| Crystal | Symmetry | System | Method | Remark | Result |
|---|---|---|---|---|---|
| alpha-Al₂O₃ | R3̄c | Ta substitutional on Al (TaAl), net magnetization 1 μB (q = +1), 2 μB (q = 0) | HSE | - | E(1+/0) - E_VBM 5.53 eV; E_CBM - E(1+/0) 2.59 eV |
| monoclinic HfO₂ | - | W–S defect pair (WHf–SO), most favourable atomic arrangement for each defect charge | DD-r2SCAN | its two charges lie on unlike sites or axes; not checked against measurements | E(2+/1+) - E_VBM 3.18 eV; dε(+2/+1)/dP, referenced to the VBM 78 meV/GPa; pressure coefficient of the (+2/+1) transition level relative to the conduction band, as depth below the CBM -70 meV/GPa |